Formula & Symmetry & Case & Method & Result \\
\hline
Cu3CoY4 & Pm & - & DFT (r2SCAN) & largest atomic magnetic moment 1.25 Bohr magnetons; J_s 0.00 T; magnitude of the spin polarization at the Fermi level 0.00 %; ferromagnetic stabilization energy relative to the lowest competing magnetic order -20 meV per magnetic atom \\
Ti4CrN5 & I4/mmm & - & DFT (r2SCAN) & shear modulus 197 GPa; Young's modulus of elasticity 481 GPa \\
TaLi2N2F & P-3m1 & element: N, hole: whole & r2SCAN, with a whole hole & first inflection point of the N K-edge with a full core hole 396.6 eV; N K-edge first-peak energy with a full core hole 397.44 eV; N K-edge XANES first-peak cross section (full core hole) 1.016 Mb; photon energy of the most intense N 1s NEXAFS resonance with a full core hole 402.9 eV \\
MnY4Se7 & Cm & - & DFT (r2SCAN) & theoretical bandgap 1.02 eV \\